Computed values

r²SCAN+rVV10 gives Ca6As2N (#14) an enthalpy of formation of -1.06 eV/atom.

DFT-r2SCAN gives MnCo2Al4 (#166) a size of the Co NMR quadrupolar coupling C_Q of 10.8 MHz and a highest-frequency Co NQR line of 2.31 MHz.

DFT-r2SCAN predicts that V6Mo5Si (Immm) has a ħω_p of 3.89 eV, a Fermi-surface rms average of v_F of 3.67 ×10⁵ m/s, a λ × ρ_0 of 13.1 ×10⁻¹⁶ Ω m², a minimum plasma energy ħω_p of 3.53 eV, an ω_p,max of 4.27 eV and a resistivity–mean free path product along the best axis of 10.5 ×10⁻¹⁶ Ω m².

r²SCAN shifted to the HSE06 gap gives Pm3AuO6 (#2) a RI at 589 nm (vibration direction 39° from a) of 2.01, an index of refraction at 589 nm for light polarized 30° from the c-axis of 2.21 and an index of refraction at 17° to the b-axis for a wavelength of 589 nm of 2.30.

DFT-r2SCAN gives Sc6AsTe3S2 (C2/m) a ħω_p of 2.72 eV, a Fermi-surface rms average of v_F of 3.76 ×10⁵ m/s, a λ × ρ_0 of 26.4 ×10⁻¹⁶ Ω m², a minimum plasma energy ħω_p of 1.57 eV, an ω_p,max of 3.20 eV and a resistivity–mean free path product along the best axis of 19.6 ×10⁻¹⁶ Ω m².

r²SCAN+rVV10 shifted to the HSE06 gap gives C16H10CdN6S2 (P-1) a direct optical absorption onset E_onset at 1 μm⁻¹ of 3.36 eV, a theoretical offset of the absorption onset above the band gap of 0.12 eV, a direct optical absorption onset E_onset at 10 μm⁻¹ of 3.55 eV, a direct optical absorption coefficient α at λ = 589 nm of 0.00 per μm and a theoretical maximum power conversion efficiency of a 0.5 μm thick solar cell from direct absorption of 1.8 %.

DFT-HSE06 gives Li2Mg2TeO6 (#12) a theoretical band gap E_g of 5.08 eV.

DFT-r2SCAN gives Sr3Zn3Al8 (#71) a stiffness matrix element C11 of 107 GPa, a stiffness matrix element C12 of 42.7 GPa, a stiffness matrix element C13 of 27.9 GPa, a stiffness matrix element C22 of 77.3 GPa, a stiffness matrix element C23 of 40.0 GPa and a stiffness matrix element C33 of 89.8 GPa.

DFT-r2SCAN gives LiTlHgF6 (#163) an energy separation between the two highest valence bands of 0.00 eV.

r²SCAN+rVV10 shifted to the HSE06 gap gives Rb2PaCl6 (P-3m1) a RI (long-wavelength limit) of 1.68, a clamped-ion dielectric permittivity ε(∞) of 2.82, an index of refraction at 589 nm of 1.70, an optical anisotropy Δn in the long-wavelength limit of 0.020, a birefringence at 589 nm of 0.022 and a constringence of 48.

r²SCAN+U predicts that BaZnVF7 (#14) has a shortest V–F bond length of 1.87 Å, a shortest Zn–F bond length of 1.91 Å and a shortest Ba–F bond length of 2.64 Å.

DFT-r2SCAN gives VPt6Sb (P4/mmm) a d ln μ/d ln V of the magnetic moment μ of 0.31 and a K of 220 GPa.

DFT-HSE06 gives RbCuGaF6 (#5) a theoretical minimum direct band gap of 4.77 eV.

DFT-r2SCAN gives Sc3Co2Si4 (#12) a free-carrier plasma energy without interband screening of 2.77 eV, a smallest principal Drude plasma energy ħω_p of 1.94 eV, a lowest plasmon energy ħω_pl of 17.54 eV, a solar absorptivity of the opaque material of 48 %, a visible light transmittance of a 10 nm film of 26 % and a width of the hyperbolic region of 0.00 eV.

DFT-r2SCAN gives MgPt2Ga (#139) a volume-normalised absorption cross-section of a small spherical particle in water over 400–700 nm of 18 μm²/μm³ and a volume-normalised absorption cross-section of a small spherical particle in water over 700–1350 nm of 5.0 μm²/μm³.

r²SCAN+rVV10 predicts that BaHfSeS2 (#123) has an atomic volume of 25.8 Å³/atom.

DFT-r2SCAN gives the 99Ru Mössbauer effect in TaFe2Ru (#216) a δ(Ru) relative to metallic Ru of 0.03 mm/s and a Ru Mössbauer quadrupole coupling constant e²qQ of 0.00 mm/s.

DFT-r2SCAN gives La2Ni4RhGe3 (#115) an ε′(633 nm) of -4.8 and an imaginary dielectric function ε_2(633 nm) of 16.

DFT-r2SCAN predicts that SrPaNbO6 (#163) has an atomic volume of 15.7 Å³/atom.

DFT-r2SCAN gives Fe2NiSi (#123) an enthalpy of formation of -0.27 eV/atom.

DFT-r2SCAN predicts that MgBe2S3 (Cc) has a stiffness matrix element C46 of -13.5 GPa.

DFT-r2SCAN gives Mg3Hf2NbN6 (C2/m) an enthalpy of formation of -1.50 eV/atom.

DFT-r2SCAN gives Co3Ge2 (#187) an atomic volume of 12.8 Å³/atom.

DFT-r2SCAN predicts that La8Co3Pt2 (#12) has a shortest La–Co bond length of 2.67 Å and a shortest La–Pt bond length of 3.01 Å.